Calculated properties

| Crystal | System | Theory | Remark | Fermi level above the amorphous InGaZnO4 VBM at which charge states +4 and +3 have equal formation energy [eV] |
|---|---|---|---|---|
| C substituting for O near the a-SiO2/a-InGaZnO4 interface | 2.2 Å into the a-InGaZnO4 from interface 2 | HISS | one site in one model; one charge is only metastable; includes a wider rearrangement of the stack; an unsure charge correction; the same calculation in HSE06 missed its lab check | 5.48 |